Simulation summary

Q: What does PBEsol give for Te substituting for Bi (site 1 of 2) in KNaMg2Bi2 in P4mm (1 in 8)?
A: The calculated largest spacing between adjacent energy levels near the Fermi level is 0.233 eV and the calculated gap between the highest occupied and lowest unoccupied levels is 0.000 eV.

Task: estimate the PBEsol result for BaCu2GaS4 in I-42m.
Answer: density of states within about 0.4 eV of the Fermi energy 0.403 states/eV per atom

Q: What does PBEsol give for Ti₃MoC₄ in I4/mmm?
A: The lowest zone-center optical phonon frequency (negative if imaginary) is 232.3 cm⁻¹.

Q: What does PET-MAD-S 1.6 (machine-learned potential) give for LaPtInGa2 in P4/nmm?
A: The lowest zone-center optical phonon frequency (negative if imaginary) is 39.75 cm⁻¹.

Q: What does PBEsol give for the YNbSi (100) surface in P4/nmm (13.9 Å film)?
A: The E_vac − EF is 3.67 eV.

Q: What does HISS give for the K₂OsO₂Cl₄ (101) surface in I4/mmm (21.7 Å film)?
A: The CBM depth below vacuum is 3.73 eV.

Task: estimate the r2SCAN+rVV10+SOC result for YPd₂Au₈ in C2/m (remark: doubtful: it includes the strain energy of another functional's geometry).
Answer: formation energy from the elements -0.32 eV atom⁻¹

Q: What does HSE06 give for the (101) surface of Pt2Ag3 in I4/mmm (11.0 Å film)?
A: The calculated bandgap is 0.00 eV.

Task: estimate the PBEsol result for YPdAs₂ in C2/m.
Answer: density of states within about 0.4 eV of the Fermi energy 0.634 states/eV per atom

Q: What does HISS give for Ni on the Ga site (NiGa) in zinc-blende GaN in F4̄3m (1 in 16)?
A: The calculated largest spacing between adjacent energy levels near the Fermi level is 2.948 eV, the calculated gap between the highest occupied and lowest unoccupied levels is 2.948 eV, the total magnetization of the cell is 3 μB and the maximum site-projected spin moment is 1.941 μB.
When undoped GaN (zincblende, F-43m) is measured, the band gap is 3.28 eV (0 K).

Q: What does LDA give for the Au₂Ag₃Zn₆ (100) surface in C2/m (12.5 Å film)?
A: The density of states within about 0.2 eV of the Fermi energy is 0.294 states/eV per atom.

Q: What does PBEsol give for HfZrCN in I4̄m2?
A: The formation energy from the elements is -1.49 eV atom⁻¹.

Task: estimate the HSE06 result for Ga substituting for In (11-fold site) in Au7In6Sn2 in R3 (1 in 12).
Answer: energy of substitution -0.12 eV

Task: estimate the r²SCAN result for Ga on the In site (GaIn) (11-fold site) in Sc₃Ni₂In₄ in P6̄ (1 in 12).
Answer: cell length a 7.493 angstrom, unit cell dimension c 3.497 angstrom, average bond length at the dopant site (11 nearest neighbors) 3.060 angstrom and change in cell volume per atom -1.522 %

Q: What does r²SCAN give for Sc₃Mo₄ in I4/mmm?
A: The average volume per atom is 18.7 Å³/atom.

Task: estimate the HSE06 result for a neutral Hf vacancy defect (VHf) in La₂HfZrO₇ in Imma (44-atom cell).
Answer: calculated largest spacing between adjacent energy levels near the Fermi level 3.190 eV, calculated gap between the highest occupied and lowest unoccupied levels 0.849 eV, total magnetization of the cell 4 μB and maximum site-projected spin moment 0.779 μB

Q: What does MACE-MPA-0 (machine-learned potential) give for a neutral Pd vacancy defect (VPd) (site 2 of 2) in Pd₆InSb in P4/mmm (32-atom cell, from the pure elements)?
A: The formation energy is 1.04 eV.

Task: estimate the OFR2 result for a neutral Si-on-Sn antisite (site 4 of 6) in Sn6GeSi3 in P1 (30-atom cell, from the pure elements) (remark: doubtful: it includes the strain energy of another functional's geometry).
Answer: formation energy 0.02 eV

Q: What does r²SCAN give for Zr6FeBi2 in P31m?
A: The cell length a is 7.926 angstrom and the unit cell dimension c is 3.653 angstrom.

Q: What does TM give for the (100) surface of ZnTiO3 in P-1 (9.9 Å film)?
A: The ionization energy is 6.42 eV.

Q: What does r²SCAN give for neutral Si on the Ru site (SiRu) (7-fold site) in Ru₃Co₄Ge₂Si₂ in P3m1 (33-atom cell)?
A: The density of states within about 0.4 eV of the Fermi energy is 0.748 states/eV per atom, the spin polarization near the Fermi level is -29.73 %, the total magnetization of the cell is 11.73 μB and the maximum site-projected spin moment is 1.643 μB.

Q: What does r²SCAN give for the CaZrIr₂ (110) surface in P4/mmm (11.4 Å film)?
A: The mean nearest-neighbor separation is 2.795 angstrom, the z_max − z_min of the slab's atomic positions is 9.875 angstrom and the smallest interatomic separation is 2.631 angstrom.

Q: What does r2SCAN+SOC give for the (101) surface of MoCuAl4 in P4/mmm (13.5 Å film) (remark: doubtful: the cells may differ in a second way, such as a distortion that only some of them made, so their differences needn't come from the stated change)?
A: The E_vac − EF is 4.18 eV.

Q: What does HSE06 give for ZrTa3Pt2Ge4 in Cm?
A: The formation energy from the elements is -0.54 eV atom⁻¹.